Crystal; Symmetry; System; Method; Result
rhombohedral PbCd5S6; R3, no. 146; in the PbCd5Se6 lattice; optPBE-vdW; calculated lowest direct bandgap 1.325 eV
BeGa2SiN4; I-42m; -; SevenNet-0 (machine-learned potential); "arithmetic mean of the Voigt and Reuss shear moduli 110.1 GPa; Hill-averaged Young's modulus 279.0 GPa; elastic modulus C11 276.9 GPa; elastic modulus C12 152.8 GPa; elastic modulus C13 158.7 GPa; elastic modulus C33 304.2 GPa"
monoclinic CaNbVO6; Cm, no. 8; -; HSE06; formation energy per atom -2.8 eV per atom
Al3P2Sb; I-4m2; +2% uniaxial strain along [001]; PBEsol; "lowest zone-centre optic mode frequency (negative when imaginary) 78.57 1/cm; average κ_L at 300 K 26.03 W/mK; κ_lat ⊥ c at 300 K 30.33 W/mK; isotopically pure lattice thermal conductivity κ_pure at 300 K, averaged over x, y and z 26.35 W/mK"